We ran PBE0@PBE on a (010)-oriented surface of AlGa2NP2 (space group Cm, #8) (film thickness 3.7 Å) and found that its theoretical minimum direct band gap is 4.156 eV.
We ran r2SCAN+rVV10 on the (11-20) surface of NaMoSO (space group R3m) (7.6 Å film) and found that its electron work function is 2.74 eV.
We ran revPBE on a (11-20)-oriented surface of Cr2CO (space group P-6m2, #187) (film thickness 8.2 Å) (remark: doubtful) and found that its electron work function is 4.19 eV.
When Ga at the Si position (GaSi) (next to 2 Ge and 2 Si) in Si2CGe (space group Pmm2, #25) (1-in-16 replacement) is calculated with PET-OMat-S (machine-learned potential), the substitutional energy is 0.13 eV.
We ran DFT (PBE) on Si substituting for As (site 1 of 5) in In4Ga2As5Sb (space group P3m1) (6.67% Si) (remark: doubtful) and found that its cell spin magnetic moment is 0.456 Bohr magnetons and its largest atomic spin magnetic moment is 0.020 Bohr magnetons.
When a neutral Te self-interstitial (Te_i) in GeSb2Te4 (GST124) (space group R3m, #160) (28-atom simulation cell, with respect to the elemental phases) is calculated with PET-MAD-S 1.6 (machine-learned potential) (remark: doubtful: it includes the strain energy of another functional's geometry), the E_f is 2.12 eV.
We ran DFT (PBEsol) on In at the Al position (InAl) (site 2 of 3) in Al7CuRu8 (space group I4/mmm, #139) (1-in-14 replacement) and found that its electronic density of states near the Fermi level (within about 0.4 eV) is 0.839 states/eV per atom.
We ran HSE06@PBE on a (10-10)-oriented surface of 2H-silicon carbide (space group P6_3mc, #186) (H-terminated 8.0 Å slab) and found that its ionization potential is 5.58 eV.